{"formula": "DyNiIn2", "sg": "Cmcm", "case": "(010) facet, 10.2 Å slab", "xc": "PBEsol", "net magnetic moment μ [μ_B/atom]": 1.18}
{"formula": "GaAlNAs", "sg": "P2221", "case": "neutral Ga vacancy, 32-atom supercell, elemental reference states", "xc": "HSE06", "remark": "doubtful: it includes the strain energy of another functional's geometry", "formation energy E_f [eV]": 1.36}
{"formula": "BaPtCu", "sg": "P-6m2", "case": "La substituting for Ba, 1 in 8", "xc": "SOGGA", "energy of substitution [eV]": -0.75}
{"formula": "W3Mo2S7Se3", "sg": "Cm", "xc": "r2SCAN", "effective mass of electrons [m₀]": 0.63}
{"formula": "Sc4InS2", "sg": "Cmcm", "case": "neutral In vacancy, 28 atoms per supercell", "xc": "HSE06", "D(E) averaged from about 0.4 eV below to about 0.4 eV above EF [states/eV per atom]": 0.505}
{"formula": "Ag2HgSiSe4", "sg": "I-42m", "case": "(100) facet, 8.8 Å slab", "xc": "HSE06", "calculated band-gap energy [eV]": 0.95}
{"formula": "Cd3O2S", "sg": "Cc", "xc": "PBEsol", "formation energy [eV/atom]": -0.86}
{"formula": "CaPb2Br6", "case": "sheet", "xc": "r2SCAN", "electron affinity χ [eV]": 3.70}
{"formula": "La2Pd6B", "sg": "P-3m1", "case": "(0001) facet, 5.3 Å slab", "xc": "r2SCAN", "average nearest-neighbour interatomic distance [Å]": 2.306, "separation of the film's two opposite outermost atomic planes [Å]": 2.921, "minimum nearest-neighbour distance [Å]": 2.125}
{"formula": "Ba3MgTaNbO9", "sg": "P3m1", "case": "neutral native Nb interstitial, 30 atoms per supercell", "xc": "PBEsol", "remark": "doubtful: the moment doesn't fit the electron count, so bands are partly filled on this k-mesh", "calculated largest eigenvalue gap in the neighborhood of the Fermi level [eV]": 1.415, "calculated highest occupied to lowest unoccupied eigenvalue gap [eV]": 0.000}
{"formula": "Ti2AlN MAX phase", "case": "Si incorporated on the Al sublattice, 25% Si doping", "xc": "LDA (VWN)", "D(E) averaged from about 0.4 eV below to about 0.4 eV above EF [states/eV per atom]": 0.451}
{"formula": "BaPdSbO6", "sg": "P312", "case": "neutral O vacancy, 27-atom supercell, elemental reference states", "xc": "BLYP", "remark": "doubtful: it includes the strain energy of another functional's geometry", "formation energy E_f [eV]": 0.57}
{"formula": "In2Ga4AlSb7", "sg": "Imm2", "case": "neutral antisite Ga on the In sublattice, 28-atom supercell, elemental reference states", "xc": "PET-OMat-S (machine-learned potential)", "formation energy E_f [eV]": -0.08}
{"formula": "CaLaPdAu", "case": "(110) film, about 10 Å thick", "xc": "PBEsol", "electron work function [eV]": 2.78}
{"formula": "honeycomb Li2IrO3", "xc": "PBEsol", "D(E) averaged from about 0.4 eV below to about 0.4 eV above EF [states/eV per atom]": 0.247}
{"formula": "CrAl3", "sg": "P63/mmc", "case": "(0001) facet, 9.1 Å slab", "xc": "HSE06", "calculated band-gap energy [eV]": 0.00}